DFT results

[r2SCAN] V2CrGe (vanadium chromium germanide) (P42/mmc): average volume per atom = 13.0 Å³/atom
[r2SCAN+rVV10] Y6Sb5Te (C2/m): tellurium 5s band centre (filled states only, Fermi level at zero) = -12.43 eV, per-atom electron population of the occupied Te(5p) states = 4.6, tellurium 5p band centre (filled states only, Fermi level at zero) = -4.09 eV